Calculated properties

r2SCAN+rVV10 with HSE06 band edges run on cubic pyrochlore calcium pyroniobate (110)/cubic lead sulfide (110) finished: valence band offset ΔEv (positive if lower in PbS) = -2.43 eV
r2SCAN+rVV10 with HSE06 band edges run on rhombohedral silver indium oxide (011̄2)/PbFCl-type lanthanum fluorosulfide (001) finished: valence band offset ΔEv (positive if lower in LaSF) = 0.43 eV, conduction band offset ΔEc (positive if lower in LaSF) = -0.31 eV
r2SCAN+rVV10 with HSE06 band edges run on cubic lithium sulfide (111)/cubic rubidium hexachloroplatinate (111) finished: valence band offset ΔEv (positive if lower in Rb₂PtCl₆) = 2.06 eV, conduction band offset ΔEc (positive if lower in Rb₂PtCl₆) = 3.36 eV
r2SCAN+rVV10 with HSE06 band edges run on tetragonal AlGaAs₂(100) [zincblende (110)]/tetragonal cadmium silicon arsenide (110) (remark: not checked against measurements) finished: valence band offset ΔEv (positive if lower in CdSiAs₂) = -0.06 eV, conduction band offset ΔEc (positive if lower in CdSiAs₂) = 0.23 eV
r2SCAN+rVV10 with HSE06 band edges run on orthorhombic Bi₂MoO₆(120)/trigonal silica(101̄0) finished: valence band offset ΔEv (positive if lower in SiO₂) = 1.03 eV, conduction band offset ΔEc (positive if lower in SiO₂) = -3.79 eV
r2SCAN+rVV10 with HSE06 band edges run on rhombohedral CaSnF₆(011̄2)/orthorhombic CsS(011) finished: valence band offset ΔEv (positive if lower in CsS) = -6.58 eV, conduction band offset ΔEc (positive if lower in CsS) = -1.31 eV
r2SCAN+rVV10 with HSE06 band edges run on F-43m GaN(100) on Ia-3 Sc2O3(100) finished: valence band offset ΔEv (positive if lower in Sc₂O₃) = 1.88 eV, conduction band offset ΔEc (positive if lower in Sc₂O₃) = -0.81 eV [measured: the interface of GaN with Sc2O3: valence band offset = 0.8 eV (GaN's edge is the higher, pulsed laser deposited film, XPS), conduction band offset = 2.1 eV (Sc2O3's edge is the higher, plasma-enhanced MBE film, XPS)]
r2SCAN+rVV10 with HSE06 band edges run on cubic lead selenide (111)/trigonal silicon nitride (101̄0) finished: valence band offset ΔEv (positive if lower in Si₃N₄) = 1.33 eV
r2SCAN+rVV10 with dielectric-dependent hybrid r2SCAN band edges run on cubic zinc telluride (110)/chalcopyrite copper indium telluride (110) finished: valence band offset ΔEv (positive if lower in CuInTe₂) = -0.59 eV
r2SCAN+rVV10 with HSE06 band edges run on orthorhombic antimony selenide (100)/orthorhombic lanthanum scandate (001) finished: valence band offset ΔEv (positive if lower in LaScO₃) = 1.64 eV, conduction band offset ΔEc (positive if lower in LaScO₃) = -2.85 eV
HSE06 run on tetragonal magnesium silicon arsenide (001)/tetragonal cadmium germanium arsenide (100), coincidence cell 3 (remark: not checked against measurements) finished: valence band offset ΔEv (positive if lower in CdGeAs₂) = -0.36 eV, conduction band offset ΔEc (positive if lower in CdGeAs₂) = 0.94 eV
r2SCAN+rVV10 with dielectric-dependent hybrid r2SCAN band edges run on cubic aluminum arsenide (110)/tetragonal zinc tin phosphide (110), coincidence cell 4 (remark: this method missed its lab check) finished: valence band offset ΔEv (positive if lower in ZnSnP₂) = -0.32 eV, conduction band offset ΔEc (positive if lower in ZnSnP₂) = 0.14 eV